Computed values

We ran r²SCAN on Ni2RhSb6 (P-31m) and found that its DOS at the Fermi level (SOC included) is 0.28 per eV per atom.